With DFT-HSE06, we obtain for gallium aluminum arsenide (GaAl₃As₄) [P4̄3m] (+3% isotropic strain within the (001) plane) a calculated bandgap energy of 1.58 eV. Experiment gives unstrained Ga0.25Al0.75As (alloy, F-43m) a band gap of 2.0 eV (300 K, indirect, Schottky barrier photoresponse).
Calculations on potassium rubidium silver selenide (KRb₃Ag₄Se₄) [I4mm] with DFT-PBEsol yield an electron effective mass of 0.11 m₀.
Calculations on Sr2SnO4 [Cmce] with rigid-ion Morse (force field) (remark: doubtful; without LO-TO splitting) yield a highest-frequency Γ mode without LO–TO splitting of 871 cm^-1.
Calculations on SrAgSi [P63/mmc] with optB86b-vdW yield a DOS near EF (about ±0.2 eV) of 0.904 states/eV per atom.